Simulation summary

| compound | system | functional | remark | ETS (vs. free gas + empty glass) [eV] |
|---|---|---|---|---|
| amorphous InGaZnO4 network | reaction Zn-O + H2 → Zn-H + H-O of one molecule with one Zn-O bond, mean over 3 typical bonds | r2SCAN+rVV10 | barely checked against measurements; a learned potential made the glass; probably about 0.2 eV too low, to judge by coupled cluster on molecules; the search is unsure in glasses with a metal; reducing the cations instead may be far more favourable | 1.53 |